Calculated properties

compound & symmetry & case & method & remark & result & experiment \\
\hline
AgCsO$_{2}$ & C2/c, #15 & - & SevenNet-l3i5 (machine-learned potential) & - & B$_{0}$ 24 GPa & - \\
Ga$_{2}$InAlN$_{3}$As & Cm, #8 & - & DFT-r2SCAN & - & cell volume per atom 14.5 Å3/atom & - \\
HgMg$_{3}$S$_{4}$ & P$\bar{4}$3m, #215 & (110) in-plane biaxial strain of +1% & DFT-r2SCAN & - & cell volume per atom 23.7 Å3/atom & - \\
ZrCaCl$_{6}$ & Fm$\bar{3}$m, #225 & - & DFT-PBEsol & - & B$_{0}$ 30 GPa & - \\
Zr$_{2}$Hf$_{3}$Sc & P$\bar{6}$2m, #189 & - & r2SCAN+SOC & - & cell volume per atom 22.9 Å3/atom & - \\
Ca$_{5}$SrP$_{3}$At$_{3}$ & Cm, #8 & - & DFT-r2SCAN & doubtful & electron effective mass 0.49 mₑ & - \\
TaCuGe & I4/mmm, #139 & - & DFT-r2SCAN & - & E$_{form}$ -0.20 eV atom⁻¹ & - \\
LaSF & R$\bar{3}$m, #166 & - & AM05 & - & E$_{form}$ -3.05 eV atom⁻¹ & - \\
Mg3In & P63/mmc & on the lattice of Ti3In & DFT-HSE06 & - & calculated energy gap 0.00 eV & unstrained Mg3In (AuCu3 type, Pm-3m): band gap = 0 eV (a metal, no gap) \\
Pb$_{2}$In$_{7}$ & P$\bar{3}$1m, #162 & - & PBEsol+SOC & - & calculated energy gap 0.00 eV & - \\
B$_{2}$S$_{3}$ & Cmc2$_{1}$, #36 & - & DFT-HSE06 & - & calculated minimum direct band gap 3.041 eV & - \\
MgCN$_{2}$ & R$\bar{3}$m, #166 & under 16 GPa pressure & DFT-PBEsol & - & cell volume per atom 9.5 Å3/atom & - \\
Ti2NbAl5 & Pmmm & - & DFT (LDA) & - & E$_{form}$ -0.42 eV atom⁻¹ & - \\
Au$_{4}$MnHf & P4/mmm, #123 & under 4 GPa pressure & PBEsol+DMFT & - & largest persistent d-electron local moment in the paramagnet 3.866 μ_B; largest equal-time local magnetic moment of any d shell 3.957 μ_B & - \\
Ga2At3 & I41/amd & -1.5% biaxial strain in the (110) plane & DFT (LDA) & without LO-TO splitting & highest optical phonon frequency at Γ 130 cm-1 & - \\
Hf8Co2MgAg & I4/mmm & - & r2SCAN+rVV10 & - & magnetic moment 0.15 Bohr magnetons per atom & - \\